DFT (r2SCAN) gives an O atom (bonded to 3 In and 1 Zn at 2.08 to 2.37 Å) in low-density a-InGaZnO4 model with ρ = 5.24 g·cm⁻³ (quenched structure 5, no defects) (remark: such values missed their lab check; a learned potential made the glass) a quadrupole coupling C_Q of ¹⁷O of 4.02 MHz and a field-gradient asymmetry η of 0.49.

HSE06 on r2SCAN geometries gives an O atom (bonded to 1 Ga and 3 Zn; 3.71 Å from the defect) at interstitial H (charge -1; as a hydroxyl; nearest metals Zn at 2.4 Å, Zn at 2.5 Å, Ga at 2.5 Å, Ga at 2.8 Å and In at 3.2 Å) in amorphous In-Ga-Zn oxide (In:Ga:Zn = 1:1:4) (remark: such values missed their lab check; a learned potential made the glass; it may ionize in a larger cell; metals trap two of the electrons, and in HSE06 such forms are almost never as stable as charge +1; includes a lasting rearrangement of the glass) a quadrupole coupling C_Q of ¹⁷O of -2.73 MHz.

LAK on r2SCAN geometries predicts that an O atom (bonded to 3 Ga; 3.10 Å from the defect) at interstitial H (charge -1; as H on metal; nearest metals Ga at 1.7 Å, Ga at 1.8 Å, Ga at 2.6 Å, Ga at 3.2 Å and Ga at 3.4 Å) in Ga2O3 in the amorphous phase (remark: such values missed their lab check; a learned potential made the glass; usually not the lowest form at this charge) has a quadrupole coupling C_Q of ¹⁷O of 4.39 MHz.

LAK on r2SCAN geometries gives an O atom (bonded to 1 In and 2 Zn at 1.83 to 2.04 Å) in amorphous In-Ga-Zn oxide (In:Ga:Zn = 1:1:2) (defect-free, quenched sample 4) (remark: such values missed their lab check; a learned potential made the glass) a quadrupole coupling C_Q of ¹⁷O of 2.66 MHz.

HSE06 on r2SCAN geometries predicts that an O atom (bonded to 2 In and 2 Zn; 3.56 Å from the defect) at an O vacancy holding two H (charge 0; as two H on metals; the missing O was bonded to 2 In, 1 Ga and 1 Zn; nearest metals Zn at 1.9 Å, In at 2.2 Å, Ga at 2.3 Å, In at 2.6 Å and Zn at 3.1 Å) in amorphous indium gallium zinc oxide with an atomic ratio of In:Ga:Zn = 2:1:2 (remark: such values missed their lab check; a learned potential made the glass; includes a lasting rearrangement of the glass) has a quadrupole coupling C_Q of ¹⁷O of -1.08 MHz.

LAK on r2SCAN geometries gives an O atom (bonded to 3 In and 1 Zn; 3.25 Å from the defect) at an O vacancy holding two H (charge +2; as one H on metal and a hydroxyl; the missing O was bonded to 3 In and 1 Ga; nearest metals Ga at 1.7 Å, In at 2.3 Å, In at 2.6 Å, In at 2.9 Å and In at 3.3 Å) in amorphous indium gallium zinc oxide with an atomic ratio of In:Ga:Zn = 3:1:1 (remark: such values missed their lab check; a learned potential made the glass) a quadrupole coupling C_Q of ¹⁷O of -2.73 MHz.

HSE06 on r2SCAN geometries predicts that an O atom (bonded to 2 In and 1 Ga at 2.02 to 2.06 Å) in amorphous indium gallium zinc oxide with an atomic ratio of In:Ga:Zn = 2:1:1 (quenched structure 7, no defects) (remark: such values missed their lab check; a learned potential made the glass) has a quadrupole coupling C_Q of ¹⁷O of 6.01 MHz.